DFT results

At the r2SCAN meta-GGA level, Zr4C2BiAs [P-6m2, no. 187] shows a free-carrier plasma frequency of 3.74 eV, an RMS Fermi velocity of 4.49 ×10⁵ m/s, a ρ0λ product of 16.9 ×10⁻¹⁶ Ω m², a minimum unscreened plasma frequency of 1.66 eV, a maximum plasma energy ħω_p of 4.43 eV and a resistivity × MFP along the best axis of 12.2 ×10⁻¹⁶ Ω m².
At the r2SCAN meta-GGA level, Zr4MnN2 [Cmcm, no. 63] shows a free-carrier plasma frequency of 2.39 eV, an RMS Fermi velocity of 2.84 ×10⁵ m/s, a ρ0λ product of 25.5 ×10⁻¹⁶ Ω m², a minimum unscreened plasma frequency of 1.46 eV, a maximum plasma energy ħω_p of 3.39 eV and a resistivity × MFP along the best axis of 13.6 ×10⁻¹⁶ Ω m².
At the r2SCAN meta-GGA level, HfTi2Si [Cmcm, no. 63] shows a free-carrier plasma frequency of 3.26 eV, an RMS Fermi velocity of 2.90 ×10⁵ m/s, a ρ0λ product of 13.8 ×10⁻¹⁶ Ω m², a minimum unscreened plasma frequency of 1.92 eV, a maximum plasma energy ħω_p of 4.19 eV and a resistivity × MFP along the best axis of 8.28 ×10⁻¹⁶ Ω m².
According to r2SCAN meta-GGA, Pd2Pt2SeS3 [P-4m2, no. 115] has a free-carrier plasma frequency of 0.37 eV, an RMS Fermi velocity of 1.42 ×10⁵ m/s, a ρ0λ product of 563 ×10⁻¹⁶ Ω m², a minimum unscreened plasma frequency of 0.28 eV, a maximum plasma energy ħω_p of 0.41 eV and a resistivity × MFP along the best axis of 483 ×10⁻¹⁶ Ω m².
At the r2SCAN meta-GGA level, Sc3AuAl3Sn2 [P-62m, no. 189] shows a free-carrier plasma frequency of 3.60 eV, an RMS Fermi velocity of 3.91 ×10⁵ m/s, a ρ0λ product of 15.8 ×10⁻¹⁶ Ω m², a minimum unscreened plasma frequency of 2.68 eV, a maximum plasma energy ħω_p of 3.98 eV and a resistivity × MFP along the best axis of 13.2 ×10⁻¹⁶ Ω m².
According to r2SCAN+U, Tl5Ce2F12 [C2/m, no. 12] has a free-carrier plasma frequency of 0.22 eV, an RMS Fermi velocity of 0.23 ×10⁵ m/s, a ρ0λ product of 251 ×10⁻¹⁶ Ω m², a minimum unscreened plasma frequency of 0.01 eV, a maximum plasma energy ħω_p of 0.38 eV and a resistivity × MFP along the best axis of 84.3 ×10⁻¹⁶ Ω m².
According to r2SCAN meta-GGA, MgAg4 [I4/m, no. 87] has a free-carrier plasma frequency of 8.57 eV, an RMS Fermi velocity of 13.4 ×10⁵ m/s, a ρ0λ product of 9.13 ×10⁻¹⁶ Ω m², a minimum unscreened plasma frequency of 8.41 eV, a maximum plasma energy ħω_p of 8.64 eV and a resistivity × MFP along the best axis of 8.95 ×10⁻¹⁶ Ω m².
According to r2SCAN meta-GGA, CaAgAl3 [Cmcm, no. 63] has a free-carrier plasma frequency of 5.03 eV, an RMS Fermi velocity of 7.73 ×10⁵ m/s, a ρ0λ product of 16.0 ×10⁻¹⁶ Ω m², a minimum unscreened plasma frequency of 4.60 eV, a maximum plasma energy ħω_p of 5.30 eV and a resistivity × MFP along the best axis of 14.7 ×10⁻¹⁶ Ω m².
At the r2SCAN meta-GGA level, Mg2CuAg [P4/mmm, no. 123] shows a free-carrier plasma frequency of 8.21 eV, an RMS Fermi velocity of 12.6 ×10⁵ m/s, a ρ0λ product of 9.43 ×10⁻¹⁶ Ω m², a minimum unscreened plasma frequency of 8.20 eV, a maximum plasma energy ħω_p of 8.21 eV and a resistivity × MFP along the best axis of 9.34 ×10⁻¹⁶ Ω m².
At the r2SCAN meta-GGA level, Os3Sn7 [Im-3m, no. 229] shows a free-carrier plasma frequency of 2.58 eV, an RMS Fermi velocity of 2.92 ×10⁵ m/s and a ρ0λ product of 24.2 ×10⁻¹⁶ Ω m².
According to r2SCAN meta-GGA, La2Pt4AgSi3 [P-4m2, no. 115] has a free-carrier plasma frequency of 4.30 eV, an RMS Fermi velocity of 5.93 ×10⁵ m/s, a ρ0λ product of 16.4 ×10⁻¹⁶ Ω m², a minimum unscreened plasma frequency of 2.93 eV, a maximum plasma energy ħω_p of 4.84 eV and a resistivity × MFP along the best axis of 12.8 ×10⁻¹⁶ Ω m².
At the r2SCAN meta-GGA level, SrMgPdGe2 [I-4m2, no. 119] shows a free-carrier plasma frequency of 4.36 eV, an RMS Fermi velocity of 7.11 ×10⁵ m/s, a ρ0λ product of 19.1 ×10⁻¹⁶ Ω m², a minimum unscreened plasma frequency of 4.17 eV, a maximum plasma energy ħω_p of 4.46 eV and a resistivity × MFP along the best axis of 18.7 ×10⁻¹⁶ Ω m².